DFT results

## Hf2ZrC3 in P-3m1, (10-10) surface, 5.7 Å film
PBEsol results
E_surf: 4.14 J/m^2

## Hf4C3N in Pm-3m, Ti substituting for Hf (next to 6 C), 1 in 16
PET-OMat-S (machine-learned potential) results
ΔE_sub: 0.45 eV